compound	symmetry	case	functional	result
BeSe	P42/mnm	+1% uniaxial strain along [001]	HSE06 hybrid DFT	volume 17.9 Å3/atom
ZnMg₅O₆	R32	+0.5% biaxial strain in the (0001) plane	M06-SX	computed min. direct gap 4.770 eV
TiBaAs₂O₈	P-3m1	-	DFT (PBEsol)	c13 25.02 GPa; c33 79.75 GPa; c44 39.75 GPa; νH 0.264; longitudinal sound velocity vl (polycrystalline) 5.303 km s⁻¹; transverse wave speed cT in a polycrystalline solid 3.001 km s⁻¹
Zn₂Ni₃W	P4/mmm	-	PET-OMat-S (machine-learned potential)	bulk modulus B0 173 GPa
ordered Mg₀.₅Cd₀.₂₅Zn₀.₂₅Se₀.₂₅S₀.₇₅	Cm	-	HSE06 hybrid DFT	computed E_gap 2.84 eV
AgLiCdSiS4	I-4	-	r2SCAN meta-GGA	static dielectric constant 8.2
Ta₂Mg₃O₈	R-3m	-	r2SCAN+rVV10	formation energy -3.03 eV per atom
CuZn₃O₄	Pm-3m	-	HSE06+D3(BJ)	formation energy -1.13 eV per atom